Computed values

At the HSE12 level, CeTi$_{2}$O$_{6}$ (space group P-31m) shows an electron effective mass m* of 3.00 mₑ.